Calculated properties

gaseous S(NHMe)(NEtMe)⁻, doublet, in loosely held pieces, anion of: (ethylmethylamido)(methylamido)sulfur
functional: ωB97X-D3(BJ)
remark: the ion is at best metastable
zero-point vibrational energy (ZPVE): 4.399 eV

gaseous Mn2(CO)10⁺, doublet, cation of: dimanganese decacarbonyl
functional: ωB97X-D3(BJ)
zero-point vibrational energy (ZPVE): 2.369 eV